| Formula | System | Functional | Remark | n-SBH shift relative to the undoped interface [eV] |
|---|---|---|---|---|
| C54-TiSi2(311)/Si(111) interface with Pt substituted for Ti | areal density 1.3 × 10¹⁴ cm⁻² | r2SCAN | another sort of site lies lower; an idealized interface; this method failed its lab check | 0.03 |
| Sb in place of Si at the interface of CoSi2(110) on Si(110) | 0.8×10¹⁴ per cm² | r2SCAN | an idealized interface; this method failed its lab check | -0.07 |
| Mo-for-Co substitution at the CoSi2/Si0.5Ge0.5 interface, CoSi2(001) ∥ Si0.5Ge0.5(001) | areal density 0.81 × 10¹⁴ cm⁻² | r2SCAN | an idealized interface; this method failed its lab check | -0.04 |
| Ni in place of Ti at the interface of C54-TiSi2(010) on Si(001) | 1.35×10¹⁴ per cm² | r2SCAN | another sort of site lies lower; an idealized interface; this method failed its lab check | 0.10 |
| Ge→B substitution at the NiGe(212)/Ge(001) junction interface | areal density 0.78 × 10¹⁴ cm⁻² | r2SCAN | the Fermi level reaches a band edge; an idealized interface; this method failed its lab check | 0.03 |
| As substituting for Si at the CoSi2(001)/Si(001) interface with a half monolayer of Co | areal density 1.69 × 10¹⁴ cm⁻² | r2SCAN | a nearly equal site gives another shift; an idealized interface; this method failed its lab check | -0.24 |
| type-B CoSi2(111)/Si(111) interface with C substituted for Si | areal density 1.95 × 10¹⁴ cm⁻² | r2SCAN | another sort of site lies lower; a nearly equal site gives another shift; a lone dopant may differ; an idealized interface; this method failed its lab check | -0.07 |
| S in place of Ge at the interface of NiGe(101) on Ge(111) | 1.79×10¹⁴ per cm² | HSE06 | a coarse k-mesh; an idealized interface; the same calculation in r2SCAN failed its lab check | -0.10 |
| F in an interstitial site at the interface between ScSi(010) and the Si(001) substrate | areal density 0.42 × 10¹⁴ cm⁻² | r2SCAN | the Fermi level reaches a band edge; an idealized interface; this method failed its lab check | 0.01 |
| Ge→Al substitution at the NiGe(212)/Ge(001) junction interface | areal density 0.78 × 10¹⁴ cm⁻² | r2SCAN | the Fermi level reaches a band edge; an idealized interface; this method failed its lab check | 0.01 |
| Si→B substitution at the NiSi2/Si(111) interface (type A) | areal density 1.95 × 10¹⁴ cm⁻² | r2SCAN | the Fermi level reaches a band edge; a lone dopant may differ; an idealized interface; this method failed its lab check | 0.24 |
| P substituting for Ge or Si at the CoSi2(001)/Si0.5Ge0.5(001) interface | areal density 1.62 × 10¹⁴ cm⁻² | HSE06 | an idealized interface; the same calculation in r2SCAN failed its lab check | -0.31 |
| Si→Sb substitution at the Y3Si5(0001)/Si(111) junction interface | areal density 1.3 × 10¹⁴ cm⁻² | r2SCAN | the Fermi level reaches a band edge; a lone dopant may differ; an idealized interface; this method failed its lab check | -0.07 |
| Si→Te substitution at the Ti5Si3(10-11)/Si(001) junction interface | areal density 1.69 × 10¹⁴ cm⁻² | r2SCAN | a lone dopant may differ; an idealized interface; this method failed its lab check | 0.06 |
| Si→S substitution at the MoSi2(001)/Si(110) junction interface | areal density 1.59 × 10¹⁴ cm⁻² | r2SCAN | an idealized interface; this method failed its lab check | -0.14 |
| P in place of Si at the interface of NiSi2(001) on Si(001) | 1.69×10¹⁴ per cm² | HSE06 | the Fermi level reaches a band edge; an idealized interface; the same calculation in r2SCAN failed its lab check | -0.37 |
| C in place of Si at the interface of Pt2Si(001) on Si(001) | 1.69×10¹⁴ per cm² | r2SCAN | another sort of site lies lower; a lone dopant may differ; an idealized interface; this method failed its lab check | 0.10 |
| NiSi0.5Ge0.5(010)/Si0.5Ge0.5(001) interface with interstitial O | areal density 0.81 × 10¹⁴ cm⁻² | r2SCAN | another sort of site lies lower; the Fermi level reaches a band edge; an idealized interface; this method failed its lab check | 0.01 |
| Si→In substitution at the Y3Si5(0001)/Si(111) junction interface | areal density 1.3 × 10¹⁴ cm⁻² | HSE06 | a nearly equal site gives another shift; an idealized interface; the same calculation in r2SCAN failed its lab check | 0.25 |
| fluorine in an interstitial site at the 4H-SiC(0001)/TiC(111) interface | areal density 3.05 × 10¹⁴ cm⁻² | HSE06 | a lone dopant may differ; an idealized interface; the same calculation in r2SCAN failed its lab check on Si and Ge | -0.41 |
| Si→Ga substitution at the TiSi(001)/Si(111) junction interface | areal density 1.95 × 10¹⁴ cm⁻² | HSE06 | an idealized interface; the same calculation in r2SCAN failed its lab check | 0.45 |
| substitutional P on the Si site at the Ti3SiC2(0001)/4H-SiC(0001) interface | areal density 3.05 × 10¹⁴ cm⁻² | HSE06 | carriers limit the shift; an idealized interface; the same calculation in r2SCAN failed its lab check on Si and Ge | -0.66 |
| Mo in place of Ni at the interface of NiGe(001) on Ge(001) | 1.03×10¹⁴ per cm² | r2SCAN | the Fermi level reaches a band edge; an idealized interface; this method failed its lab check | -0.03 |
| Zr substituting for Ti at the C49-TiSi2(021)/Si(110) interface | areal density 0.6 × 10¹⁴ cm⁻² | r2SCAN | an idealized interface; this method failed its lab check | -0.01 |